{"compound": "bare Si(100) in the buckled-dimer p(2×2) phase", "system": "reaction Si(OEt)4 → Si(OEt)3* + OEt* (dissociative adsorption), 1.18 nm² supercell", "method": "r2SCAN+rVV10", "remark": "so low a frequency is only rough", "lower bound on the imaginary barrier frequency ω‡ [cm⁻¹]": 35}